Calculated properties

When Bi2Ag [R3m] is calculated with r²SCAN with spin-orbit coupling, the mean spin splitting at the Fermi level in r2SCAN is 160 meV.
When NiLaSi [I41md] is calculated with r²SCAN with spin-orbit coupling, the mean spin splitting at the Fermi level in r2SCAN is 26 meV.
We ran r²SCAN with spin-orbit coupling on BaPdBi [P-6m2] and found that its mean spin splitting at the Fermi level in r2SCAN is 145 meV.
We ran r²SCAN with spin-orbit coupling on Hf2H [P3m1] and found that its mean spin splitting at the Fermi level in r2SCAN is 75 meV.